Calculated properties

r2SCAN run on InGaZnO4 (space group P2/m), Sn on Ga's site next to a vacancy of O, with its cations ordered, on the O site with 2 Ga + 2 Zn neighbours at a mean 1.99 Å, net spin 0 μB at charge +3 and 1 μB at charge +2, in a metastable form at charge +3 (remark: one charge is never the lowest (negative U); the pair isn't bound at some charges; one charge would lose its carrier to a band; such energies were too low in their lab check) finished: vertical emission energy if radiative (electron capture at charge +3) = 0.56 eV, vertical photoionization energy (hole release from charge +3) = 1.23 eV